First-principles data

r²SCAN+rVV10 with HSE06 band edges predicts that Dy on the Cd site in hexagonal Cd1 S1 (space group P63mc, no. 186) (site 2b at 1/3 2/3 0.17) (remark: 4f levels left out) has a (+/0) level relative to the valence band maximum of 2.14 eV and a donor ionization energy (+/0) of 0.03 eV. r²SCAN+rVV10 gives a (001)-oriented surface of orthorhombic Br5 Cs2 Tl1 (space group Pnma, no. 62) (outermost layer CsBr3, subsurface Tl, from the bulk band edges) an electron affinity (EA) of 4.86 eV. RPA+ on HSE06's orbitals predicts that Hf migration by the vacancy mechanism in TiO2 (anatase, on Ti's site, paired with a vacancy of Ti, charge -4) (remark: The r2SCAN search in 216 sites also met a path whose top is at only about 2.3 eV; this method missed its lab check) has an Em in the (1 0 -1) plane of 2.85 eV. r2SCAN predicts that a (10-1)-oriented surface of monoclinic O6 Sr2 Ta1 Yb1 (space group P21/c, no. 14) (outermost layer O, subsurface O and O) has a local magnetic moment of the topmost Yb atoms of 0.86 μB. HSE06 gives Li on the Mg site in cubic Mg3N2 (remark: further charges may be stable) an acceptor ionization energy (0/-) of 0.71 eV and a (0/-) level's depth below the conduction band minimum of 2.04 eV. r²SCAN+rVV10 gives a self-localized hole in cubic Al1 In7 P8 (space group F-43m, no. 216) (remark: no self-trapped carrier was found) a polaron stabilization energy of 0.00 eV. r2SCAN gives a (100)-oriented surface of tetragonal C2 Ni1 Sc1 (space group P4/nmm, no. 129) (outermost layer C2 Ni1 Sc1, subsurface C2 Ni1 Sc1) a workfunction of 3.74 eV. RPA+ on HSE06's orbitals predicts that Cl migration by the interstitial mechanism in Ge (diamond-cubic, charge +1) (remark: The program warned of gap_may_close; not checked against measurements) has a ΔEm for three-dimensional migration of 1.80 eV. r²SCAN with HSE06 band edges predicts that Cr on the Pt site in cubic Ge2 In6 O9 Pt1 (space group Fm-3m, no. 225) has a (+/0) level relative to the valence band maximum of 0.70 eV, a donor ionization energy (+/0) of 1.85 eV, an acceptor ionization energy (0/-) of 0.90 eV and a (0/-) level's depth below the conduction band minimum of 1.65 eV. r²SCAN+rVV10 with HSE06 band edges gives Fe on the Hf site in rhombohedral Hf1 S2 (space group R-3m, no. 166) (in the growth that favours it most) an energy of formation for net charge +2 with the electron chemical potential at the VBM of 2.41 eV, an energy of formation for net charge +1 with the electron chemical potential at the VBM of 1.45 eV, an energy of formation for net charge 0 with the electron chemical potential at the VBM of 1.75 eV, an energy of formation for net charge -1 with the electron chemical potential at the VBM of 2.40 eV and an energy of formation for net charge -2 with the electron chemical potential at the VBM of 3.89 eV. HSE06 gives a (001)-oriented surface of double perovskite Ca3WO6 (outermost layer O, subsurface O and CaW, from the bulk band edges) an ionisation energy of 7.02 eV. r2SCAN predicts that a (10-11)-oriented surface of hexagonal Ga4 Ti5 (space group P63/mcm, no. 193) (outermost layer Ti, subsurface Ga) has a workfunction of 3.88 eV. HSE06 predicts that a (011)-oriented surface of monoclinic Cs2 Na3 O4 Tl1 (space group P21/c, no. 14) (outermost layer O, subsurface Na, from the bulk band edges) has an ionisation energy of 3.97 eV. HSE06 gives a (001)-oriented surface of monoclinic H1 O2 Y1 (space group P21/m, no. 11) (outermost layer O, subsurface H, from the bulk band edges) an electron affinity (EA) of -0.21 eV. r²SCAN with HSE06 band edges gives a P antisite on the S site in rhombohedral In1 P1 S1 Zn1 (space group R3m, no. 160) an acceptor ionization energy (0/-) of 0.05 eV and a (0/-) level's depth below the conduction band minimum of 1.64 eV. r²SCAN+U gives monoclinic Ir1 La2 Ni1 O6 (space group P21/c, no. 14) a heat of formation of -2.49 eV/atom.